First-principles data

With GGA-PBEsol, we obtain for GaBN2 (R3m) a bulk modulus B of 246 GPa.
With DFT-LDA, we obtain for TaCoIrNi (Pmmm) a bulk modulus B of 303 GPa.